DFT results

zincblende Si<sub>0.5</sub>Ge<sub>0.5</sub> [No. 216], Ir atom occupying a Si lattice site, an ordered alloy, charge 0, spin 1/2, about C3v symmetry, nucleus: Ir with 4 Ge at 2.38 to 2.39 Å, part of the defect and with the most spin by r2SCAN on HSE06 geometries (remark: transition-metal guests' couplings missed their lab check; the orbital term is left out, and may be large; the isotropic part lacks core polarization; in a test radical the isotropic part was over 25% off the all-electron value) → anisotropic ¹⁹³Ir hyperfine constant b (A∥ = a + 2b) 22.4 MHz
α-quartz SiO<sub>2</sub>, Ir in an interstitial position, charge +2, spin 1/2, about C1 symmetry, nucleus: Ir with 5 O at 2.01 to 2.47 Å, part of the defect and with the most spin by r2SCAN on HSE06 geometries (remark: transition-metal guests' couplings missed their lab check; the orbital term is left out, and may be large; the isotropic part lacks core polarization; in a test radical the isotropic part was over 25% off the all-electron value) → anisotropic ¹⁹³Ir hyperfine constant b (A∥ = a + 2b) 13.6 MHz
wurtzite ZnO, Ir atom occupying a Zn lattice site, charge +1, spin 1, about Cs symmetry, nucleus: Ir with 5 O at 2.01 to 2.14 Å, part of the defect and with the most spin by HSE (remark: transition-metal guests' couplings missed their lab check; the orbital term is left out, and may be large; the isotropic part lacks core polarization; in a test radical the isotropic part was over 25% off the all-electron value) → anisotropic ¹⁹³Ir hyperfine constant b (A∥ = a + 2b) -21.9 MHz